First-principles data

At the r2SCAN+SOC level, a neutral lanthanum antisite on the gold site (La_Au) in LaAuAl [Imm2] (pure-element reservoirs, 24-atom supercell) (remark: doubtful: it includes the strain energy of another functional's geometry) shows a formation energy E_f of 2.84 eV.